{"compound": "Te4O9", "space_group": "R-3", "system": "n-type carriers", "method": "r2SCAN + spin-orbit coupling", "900 K Seebeck coefficient when doped to 1e+18 carriers per cubic centimeter [uV/K]": -656, "900 K Seebeck coefficient when doped to 1e+19 carriers per cubic centimeter [uV/K]": -458, "900 K Seebeck coefficient when doped to 1e+20 carriers per cubic centimeter [uV/K]": -263, "900 K Seebeck coefficient when doped to 1e+21 carriers per cubic centimeter [uV/K]": -86}